First-principles data

* LiTiSiO4 (space group Pnma), species: Li: HSE06 hybrid DFT ΔE for Li(s) release 1.59 eV per Li atom, first-stage gravimetric lithium release capacity 1.7 %